Computed values

MgHg2BeTe4 (space group P-4m2) by HSE06 hybrid DFT → lowest optical phonon at the zone centre (negative if imaginary) 25.84 cm⁻¹
TaWV4 (space group Cmmm) by PET-OMat-S (machine-learned potential) → lowest optical phonon at the zone centre (negative if imaginary) 120.6 cm⁻¹